With TASK, we obtain for an O vacancy near the interface of amorphous ZrO2 on amorphous Al2O3 (4.1 Å into the amorphous Al2O3 from interface 1, at a site bonded to 3 Al) (remark: one site in one model; shallow levels aren't counted; a nearby site is lower; a lower state of another sort isn't counted; includes a wider rearrangement of the stack; a lower structure may be missing) a most stable defect charge state with the Fermi energy at the amorphous ZrO2 valence-band edge of 2 e and a q(E_F = E_CBM), a-ZrO2 of 0.00 e.